Computed values

With RPBE//r2SCAN+rVV10, we obtain for the reaction AlBr* + F* + HBr(g) → AlBr2* + HF(g) at a top Al atom (originally bonded to 3 F and 3 O) on (0001) surface of fluorinated α-Al2O3, 10.2 F atoms/nm² (surface: rebuilt, cell area: 1.37 nm²) (remark: not checked against measurements; the surface has many rebuilt forms, and lower ones may exist) a reaction energy ΔE for taking up the ligand of 0.53 eV.
With r2SCAN+rVV10, we obtain for the reaction Pb(CH3)* + F* + CH4(g) → Pb(CH3)2* + HF(g) at a top Pb atom (originally bonded to 7 F) on β-PbF2(111) (1.35 nm² cell) (remark: not checked against measurements; may include a rearrangement of the surface) a reaction energy ΔE for taking up the ligand of 2.68 eV.